[DFT (PBEsol)] W2MoS3Se3, Cl dopant on a S site (site 2 of 3) in a sheet, substituted fraction x = 1/9: cell parameter a = 3.217 angstrom, unit cell dimension b = 16.62 angstrom, thickness d from the bottommost to the topmost atom = 3.435 angstrom, mean distance between the dopant and its 3 nearest neighbours = 2.524 angstrom, per-atom area change ΔA/A0 = 0.173 %
[DFT (PBEsol)] orthorhombic ordered Ge0.5Si0.5O2 in Cmmm, Sb dopant on a Si site, substituted fraction x = 1/4: cell parameter a = 6.273 angstrom, unit cell dimension b = 6.240 angstrom, c-axis length = 2.868 angstrom, mean distance between the dopant and its 6 nearest neighbours = 2.038 angstrom, change in average atomic volume = 8.495 %
[DFT (PBEsol)] orthorhombic RuMnO4 in Cmmm, Cl dopant on an O site (next to 1 Mn and 2 Ru), 12.5% Cl doping (remark: doubtful): cell parameter a = 6.283 angstrom, unit cell dimension b = 6.867 angstrom, c-axis length = 2.925 angstrom, mean distance between the dopant and its 3 nearest neighbours = 2.256 angstrom, change in average atomic volume = 8.277 %
[DFT-LDA] Li3Ga2AlO6 in C2/m: cell parameter a = 9.558 angstrom, unit cell dimension b = 2.849 angstrom, c-axis length = 8.109 angstrom, crystal density = 4.725 g cm⁻³, mean NN distance = 1.970 angstrom, lattice angle β of the conventional cell = 115.6 °